| Compound | Symmetry | Theory | Remark | Pugh ratio (K/G) | Longitudinal acoustic velocity [km s⁻¹] | Shear-wave speed c_s [km s⁻¹] | Debye velocity [km s⁻¹] | Θ_D [K] | Minimum lattice thermal conductivity [W m⁻¹ K⁻¹] |
|---|---|---|---|---|---|---|---|---|---|
| In4AgPd2Rh | R-3m | r²SCAN | metallic, and in good metals electrons carry most of the heat | 4.79 | 3.89 | 1.57 | 1.78 | 204 | 0.58 |